* monoclinic Ti2HgBr4(010) surface (C2/m), 3.4 Å thick layer: MS0 ionization energy 3.95 eV
* Sb6SeTe8, neutral vacant Te site (site 2 of 4) in a sheet, supercell of 30 atoms: LDA ionization energy 5.08 eV
* NbS3-I, two-dimensional (2D) nanosheet, 1L: rev-vdW-DF2 ionization energy 5.09 eV
* Rb3HCl2, (11-20) slab, approx. thickness: 9 Å, orientation: {110} (parent cubic basis), substitution: Tl for outermost Rb: r2SCAN ionization energy 4.23 eV
* monoclinic Mg2CdO3(010) surface (Cc), 15.1 Å thick layer: r²SCAN+D3(BJ)-ATM ionization energy 5.67 eV
* orthorhombic IrIn2BiO8(010) surface (Cmmm), 10.4 Å thick layer: r2SCAN (remark: not the ground state) ionization energy 6.45 eV
* monoclinic Sn3O4 (P21/c), two-dimensional (2D) nanosheet, 2-layer stack: r²SCAN+D3(BJ) ionization energy 5.28 eV
* tetragonal Sr2CoWO6(100) surface, 11.0 Å thick layer: r²SCAN+rVV10 (remark: not the ground state) ionization energy 4.43 eV
* Cs2TeI4 (I4/mmm), (101) surface, 19.3 Å film: HSE06 ionization energy 5.50 eV
* monoclinic Pb5SnS6(010) surface (C2/m), 18.7 Å thick layer: r2SCAN ionization energy 4.02 eV
* tetragonal HfS(100) surface (I41md), 11.8 Å thick layer: HSE06 ionization energy 4.25 eV
* rhombohedral ordered Mg0.4Hg0.2Zn0.4Se(11-20) surface (R3m), 8.3 Å thick layer: HSE06 ionization energy 6.32 eV
* orthorhombic GaB2P3(100) surface (Imm2), 6.7 Å thick layer: r2SCAN ionization energy 5.67 eV
* Mg3N2 (P63/mmc), (10-10) surface, 12.0 Å film: HSE06 ionization energy 3.91 eV
* monoclinic Cs2ZrCl4Br2(100) surface (C2/m), 12.8 Å thick layer: r2SCAN ionization energy 6.39 eV
* monoclinic ScTaO4 (P2/m), two-dimensional (2D) nanosheet, 3-layer stack: HSE06+D3(BJ) ionization energy 9.07 eV